| crystal | theory | remark | specific heat capacity in the harmonic approximation at 100 K [kJ/(kg K)] | specific heat capacity in the harmonic approximation at 150 K [kJ/(kg K)] | specific heat capacity in the harmonic approximation at 200 K [kJ/(kg K)] | specific heat capacity in the harmonic approximation at 250 K [kJ/(kg K)] | specific heat capacity in the harmonic approximation at 300 K [kJ/(kg K)] | specific heat capacity in the harmonic approximation at 400 K [kJ/(kg K)] |
|---|---|---|---|---|---|---|---|---|
| amorphous In72Ga18Zn10 oxide | r2SCAN+rVV10 | a learned potential made the glass | 0.176 | 0.253 | 0.312 | 0.355 | 0.385 | 0.423 |
| amorphous Zn36Sn30Ga29In5 oxide | r2SCAN+rVV10 | a learned potential made the glass | 0.190 | 0.279 | 0.347 | 0.398 | 0.436 | 0.483 |